Q: What does hybrid DFT (HSE06) give for Ge_db (back-bonded to three O) near the interface of a nitrided GeO2 film on a Ge(001) substrate (5.1 Å into the amorphous GeO2 from interface 1, total charge 0, reaction: Ge• + H2O → Ge-OH + H) (remark: one path at one site in one model; the released atom ends up bonded, not free; an end point may not be fully relaxed; not checked against measurements)?
A: The ΔEIS vs. DB⁰ + H2O(g) is -0.13 eV.